Simulation summary

gaseous ZnCl(OMe), name: chloro(methoxo)zinc; r2SCAN-D4//ωB97X-D3(BJ) (remark: not checked against measurements); IP_vert 9.73 eV; adiabatic ionization energy 9.53 eV; EA (adiabatic) 0.88 eV; VDE of the anion 2.23 eV
gaseous GeF(OH)2, name: fluorodihydroxogermanium; r2SCAN-D4//ωB97X-D3(BJ) (remark: not checked against measurements); IP_vert 9.60 eV; adiabatic ionization energy 8.52 eV; vertical first electron affinity 1.79 eV; EA (adiabatic) 2.72 eV; VDE of the anion 3.44 eV
gaseous Ta(O)Me3, name: trimethyloxotantalum; B2GP-PLYP-D3(BJ)//ωB97X-D3(BJ) (remark: not checked against measurements); IP_vert 10.08 eV; adiabatic ionization energy 9.44 eV; EA (adiabatic) 0.10 eV; VDE of the anion 0.71 eV
gaseous MoCpCl(CO), name: carbonylchloro(cyclopentadienyl)molybdenum; r2SCAN-D4//ωB97X-D3(BJ) (remark: not checked against measurements); IP_vert 7.38 eV; vertical first electron affinity 1.20 eV; EA (adiabatic) 1.49 eV; VDE of the anion 1.78 eV
gaseous Ru(C4H6), name: (butadiene)ruthenium; CCSD(T)//ωB97X-D3(BJ) (remark: not checked against measurements); IP_vert 6.55 eV; adiabatic ionization energy 6.47 eV; vertical first electron affinity 0.41 eV; EA (adiabatic) 0.46 eV; VDE of the anion 0.43 eV
gaseous CoBr2, name: cobalt dibromide; r2SCAN-D4//ωB97X-D3(BJ) (remark: not checked against measurements); IP_vert 9.56 eV; vertical first electron affinity 2.59 eV; EA (adiabatic) 2.61 eV; VDE of the anion 2.75 eV
gaseous MgEt(OH), name: ethyl(hydroxo)magnesium; PBE0-D3(BJ)//ωB97X-D3(BJ) (remark: not checked against measurements); IP_vert 8.88 eV; adiabatic ionization energy 8.15 eV; EA (adiabatic) 0.31 eV; VDE of the anion 0.74 eV
gaseous ScI2(OH), name: hydroxodiiodoscandium; B2GP-PLYP-D3(BJ)//ωB97X-D3(BJ) (remark: not checked against measurements); IP_vert 9.30 eV; adiabatic ionisation energy to the rearranged cation 8.88 eV; EA (adiabatic) 1.46 eV
gaseous Te(vinyl)Cl, name: chloro(vinyl)tellurium; B2GP-PLYP-D3(BJ)//ωB97X-D3(BJ) (remark: not checked against measurements); IP_vert 8.20 eV; adiabatic ionization energy 8.17 eV; vertical first electron affinity 0.52 eV; EA (adiabatic) 1.62 eV; VDE of the anion 2.62 eV
gaseous RhCl(PF3)2, name: chlorobis(trifluorophosphine)rhodium; B2GP-PLYP-D3(BJ)//ωB97X-D3(BJ) (remark: not checked against measurements); IP_vert 9.56 eV; adiabatic ionization energy 9.16 eV; vertical first electron affinity 1.95 eV; EA (adiabatic) 2.68 eV; VDE of the anion 3.42 eV
gaseous Nb(NtBu)H3, name: (tert-butylimido)trihydridoniobium; PBE0-D3(BJ)//ωB97X-D3(BJ) (remark: not checked against measurements); IP_vert 9.56 eV; adiabatic ionisation energy to the rearranged cation 7.41 eV; vertical first electron affinity 0.53 eV; EA (adiabatic) 0.99 eV; VDE of the anion 1.36 eV
gaseous Zr(NMe2)(OH)2, name: (dimethylamido)dihydroxozirconium; PBE0-D3(BJ)//ωB97X-D3(BJ) (remark: not checked against measurements); IP_vert 5.98 eV; adiabatic ionization energy 5.86 eV; vertical first electron affinity 0.03 eV
gaseous RhCp(CO)(NMe3), name: carbonyl(cyclopentadienyl)(trimethylamine)rhodium; PBE0-D3(BJ)//ωB97X-D3(BJ) (remark: not checked against measurements); IP_vert 6.19 eV; adiabatic ionization energy 5.99 eV; EA (adiabatic) 0.13 eV; VDE of the anion 1.25 eV
gaseous SiHClBrI, name: bromochloroiodosilane; B2GP-PLYP-D3(BJ)//ωB97X-D3(BJ); IP_vert 9.98 eV; adiabatic ionization energy 9.69 eV
gaseous Mo(C6H6)2, name: bis(benzene)molybdenum; ωB97M-V//ωB97X-D3(BJ) (remark: not checked against measurements); IP_vert 5.25 eV; adiabatic ionization energy 5.28 eV
gaseous ZrMeF3, name: trifluoro(methyl)zirconium; CCSD(T)//ωB97X-D3(BJ) (remark: not checked against measurements); IP_vert 10.74 eV; adiabatic ionization energy 9.77 eV; EA (adiabatic) 0.35 eV; VDE of the anion 1.39 eV
gaseous MoF2Cl, name: chlorodifluoromolybdenum; PBE0-D3(BJ)//ωB97X-D3(BJ) (remark: not checked against measurements); IP_vert 9.65 eV; adiabatic ionization energy 9.24 eV; vertical first electron affinity 1.09 eV; EA (adiabatic) 1.65 eV; VDE of the anion 2.66 eV
gaseous Rh(O2CH)3, name: tris(formato)rhodium; B2GP-PLYP-D3(BJ)//ωB97X-D3(BJ) (remark: not checked against measurements); IP_vert 9.53 eV; adiabatic ionization energy 9.43 eV; vertical first electron affinity 0.82 eV; EA (adiabatic) 2.48 eV; VDE of the anion 4.18 eV
gaseous ScMe2, name: dimethylscandium; PBE0-D3(BJ)//ωB97X-D3(BJ) (remark: not checked against measurements); IP_vert 6.15 eV; adiabatic ionization energy 6.02 eV; vertical first electron affinity 0.62 eV; EA (adiabatic) 0.66 eV; VDE of the anion 0.66 eV
gaseous Ba(OH)2, name: dihydroxobarium; r2SCAN-D4//ωB97X-D3(BJ) (remark: not checked against measurements); IP_vert 8.37 eV; adiabatic ionization energy 7.75 eV; vertical first electron affinity 0.25 eV; EA (adiabatic) 0.32 eV; VDE of the anion 0.35 eV
gaseous TiCpBr, name: bromo(cyclopentadienyl)titanium; B2GP-PLYP-D3(BJ)//ωB97X-D3(BJ) (remark: not checked against measurements); IP_vert 6.81 eV; adiabatic ionization energy 6.75 eV; vertical first electron affinity 0.52 eV
gaseous NbOCl, name: chlorooxoniobium; PBE0-D3(BJ)//ωB97X-D3(BJ) (remark: not checked against measurements); IP_vert 8.08 eV; adiabatic ionization energy 7.93 eV; vertical first electron affinity 1.49 eV; EA (adiabatic) 1.68 eV; VDE of the anion 1.86 eV
gaseous SiCl(OH), name: chloro(hydroxo)silicon; CCSD(T)//ωB97X-D3(BJ) (remark: not checked against measurements); IP_vert 10.15 eV; adiabatic ionization energy 9.44 eV; vertical first electron affinity 0.13 eV; EA (adiabatic) 0.41 eV; VDE of the anion 0.68 eV
gaseous tfac, name: the neutral radical of the trifluoroacetylacetonato ligand; B2GP-PLYP-D3(BJ)//ωB97X-D3(BJ) (remark: not checked against measurements); IP_vert 10.42 eV; adiabatic ionisation energy to the rearranged cation 8.84 eV; vertical first electron affinity 3.26 eV
gaseous SbHF, name: fluorohydridoantimony; PBE0-D3(BJ)//ωB97X-D3(BJ) (remark: not checked against measurements); IP_vert 8.78 eV; adiabatic ionization energy 8.73 eV; vertical first electron affinity 1.26 eV; EA (adiabatic) 1.34 eV; VDE of the anion 1.40 eV
gaseous Hf(NH2)3, name: triamidohafnium; ωB97M-V//ωB97X-D3(BJ) (remark: not checked against measurements); IP_vert 5.91 eV; adiabatic ionization energy 5.76 eV; vertical first electron affinity 0.07 eV; EA (adiabatic) 0.20 eV; VDE of the anion 0.38 eV
gaseous MoCpH(CO), name: carbonyl(cyclopentadienyl)hydridomolybdenum; B2GP-PLYP-D3(BJ)//ωB97X-D3(BJ) (remark: not checked against measurements); IP_vert 6.99 eV; adiabatic ionization energy 6.80 eV; vertical first electron affinity 1.03 eV
gaseous Zr(SH)4, name: tetrakis(sulfanyl)zirconium; PBE0-D3(BJ)//ωB97X-D3(BJ) (remark: not checked against measurements); IP_vert 9.47 eV; adiabatic ionization energy 8.89 eV; vertical first electron affinity 1.07 eV; EA (adiabatic) 1.63 eV; VDE of the anion 1.95 eV
gaseous ReF5, name: rhenium pentafluoride; B2GP-PLYP-D3(BJ)//ωB97X-D3(BJ) (remark: not checked against measurements); IP_vert 10.52 eV; adiabatic ionization energy 10.22 eV; vertical first electron affinity 2.09 eV; EA (adiabatic) 3.28 eV; VDE of the anion 4.06 eV
gaseous Rh(Me-amd), name: (N,N'-dimethylacetamidinato)rhodium; r2SCAN-D4//ωB97X-D3(BJ) (remark: not checked against measurements; a ground state's spin is unsure); IP_vert 6.23 eV; adiabatic ionization energy 6.04 eV; EA (adiabatic) 0.51 eV; VDE of the anion 0.71 eV
gaseous WO2, name: tungsten dioxide; B2GP-PLYP-D3(BJ)//ωB97X-D3(BJ) (remark: not checked against measurements); IP_vert 8.66 eV; adiabatic ionization energy 8.59 eV; vertical first electron affinity 1.84 eV
gaseous AlH(OEt), name: ethoxohydridoaluminium; ωB97M-V//ωB97X-D3(BJ) (remark: not checked against measurements); IP_vert 7.53 eV; adiabatic ionization energy 6.62 eV; vertical first electron affinity 0.82 eV; EA (adiabatic) 1.23 eV; VDE of the anion 1.56 eV